- LiZrPdAl [F-43m, #216], zirconium-site tantalum (Ta_{Zr}), 1 in 8: WC (remark: doubtful: it includes the strain energy of another functional's geometry) substitution energy 1.71 eV
- ordered Hf0.5Ti0.5MoN2 [C2/m, #12], (0 1 0) surface plane, 7.2 Å film: r²SCAN+rVV10 density of states within about 0.2 eV of the Fermi level 0.497 states/eV per atom